ordered Zr0.75Ti0.25O2 (#6) / TASK / median energy of the optical transitions 8.623 eV
(101)-oriented Pt2IrNb3 surface (#123), 10.9-Å-thick slab / r²SCAN+SOC / work function 4.51 eV
V4MgO10 (#38), W_V center (9-fold site), 1 of 12 replaced / DFT-r2SCAN (remark: doubtful) / substitution energy 1.60 eV
TiHfN (#12), neutral Ti_Hf center, periodic cell with 36 atoms / HISS / density of states within about 0.4 eV of the Fermi level 0.454 states/eV per atom
ZrSeS (#74) / DFT-HSE06 / energy of mixing from ZrS2 and ZrSe2 in the Fd-3m structure 1.577 meV/atom
Zr2HfS6 (#148), Nb_Hf center, 1 of 4 replaced / DFT (LDA) (remark: doubtful: it includes the strain energy of another functional's geometry) / substitution energy 2.05 eV
Rh6Fe2B (#225), C_B center, 1 of 4 replaced / DFT-PBEsol (remark: doubtful) / net spin moment of the cell 33.63 μB
Pt3Fe (#194) / DFT-HSE06 / magnetic moment 1.31 μB/atom [experiment: Pt3Fe (disordered, Fm-3m): saturation moment per atom 1 μB (disordered by plastic deformation, 24.9 at.% Fe)]
L12 Pd3Fe, Pb_Pd center, 1 of 24 replaced / DFT-HSE06 (remark: doubtful) / net spin moment of the cell 35.02 μB
In2LaCsBr6 (#146), neutral V_In center (site 1 of 2), periodic cell with 30 atoms / DFT-r2SCAN / calculated widest gap near the Fermi level 1.794 eV / calculated gap between filled and empty levels 0.162 eV
IrBa2O4 (#139) / DFT-PBEsol / formation energy -2.00 eV/atom
Rh4BiP3S4 (R3) / DFT-r2SCAN / calculated band gap 1.11 eV
Rh3Sn (I4/mmm), (100) surface, 7.9 Å film / r²SCAN+rVV10 / work function 4.78 eV
(001)-oriented ZrGd2O5 surface (#63), 5.4-Å-thick slab / DFT-HSE06 / ionization potential 4.71 eV
Ga4In2PSb5 (#156), neutral V_P center, periodic cell with 48 atoms / DFT-PBEsol / mean outward shift of the defect site's first shell of neighbours -0.456 Å / largest shift of a host atom 2.093 Å
LaAuIn (Pnma), (110) surface, 8.1 Å film / DFT-PBEsol / work function 3.34 eV
AlCuIrZr (#216), neutral V_Ir center, 32-atom supercell, referenced to the pure elements / DFT-PBEsol / formation energy 2.24 eV
IrPdSi2 (P21/m), (010) surface, 7.0 Å film / DFT (LDA) / density of states within about 0.2 eV of the Fermi level 0.484 states/eV per atom
ZrMn2Ge2, film with its surfaces parallel to the (100) planes, thickness ≈ 8 Å, indices referred to the ordered cell / DFT-r2SCAN (remark: doubtful) / work function 4.49 eV
ZrTi2Nb6 (C2/m), (010) surface, 4.6 Å film / DFT-PBEsol (remark: doubtful) / density of states within about 0.2 eV of the Fermi level 1.388 states/eV per atom
(101)-oriented Mo4BSi surface (#124), 9.2-Å-thick slab / HSE12s / calculated band gap 0.00 eV
(110)-oriented GaZnPdRu surface (#216), 4.2-Å-thick slab / DFT-PBEsol / density of states within about 0.2 eV of the Fermi level 0.892 states/eV per atom
BaSr5Au4Zn4As8 (C2/m) / DFT-PBEsol / density 7.076 g/cm³ / mean distance to the nearest neighbour 2.720 Å / lattice constant a 32.23 Å / lattice constant b 4.389 Å / lattice constant c 7.594 Å / β of the conventional cell 103.6 °
La3SnO (R-3m) / DFT-r2SCAN / density of states within about 0.4 eV of the Fermi level 0.892 states/eV per atom
(001)-oriented BiScO4 surface (#13), 8.0-Å-thick slab / DFT-PBEsol / surface energy 1.29 J/m2
Ga4TeSe3 (P21/m), neutral Ga interstitial, 32-atom cell / r²SCAN+D3(BJ) / calculated widest gap near the Fermi level 0.994 eV / calculated gap between filled and empty levels 0.000 eV
SnPtTa6 (#200), neutral Sn_Pt center, periodic cell with 32 atoms / DFT-r2SCAN / mean outward shift of the defect site's first shell of neighbours 0.024 Å / largest shift of a host atom 0.032 Å
Y3Cu9Al2 (C2/m), neutral Y vacancy (18-fold site), 28-atom cell, from the pure elements / DFT (LDA) (remark: doubtful: it includes the strain energy of another functional's geometry) / formation energy 4.30 eV
ZnMgSiO4 (#10) / HSEsol / calculated band gap 5.33 eV
Cu2Pt2Co (#160) / DFT-r2SCAN / magnetic moment 0.43 μB/atom
TiCrAl6 (P4/mmm) / PBEsol+DMFT / largest lasting moment of a d shell in the paramagnet 1.636 μB / largest instantaneous moment of a d shell 2.474 μB / mass enhancement of the quasiparticles 3.656
Cu3Ag5 (#25) / DFT-PBEsol / volume 14.7 Å³/atom